Computed values

* surface dissociation step CH2NH2* + * → CH2NH* + H* on Al/Co-terminated CoAl(110): r²SCAN+rVV10//rev-vdW-DF2 (remark: not checked against measurements; the slab's lower magnetic state isn't used) reaction energy at infinite separation of the adsorbed species -0.98 eV
* bare W(110), reaction HfCp2Me2 → C12H15Hf* + H* (by C-H scission; HfCp2Me2 = bis(cyclopentadienyl)dimethylhafnium), 1.13 nm² cell: r²SCAN+rVV10 (remark: not checked against measurements; other bonds change too) reaction energy to the adsorbed products relative to the separated reactants (annealed surface) -4.89 eV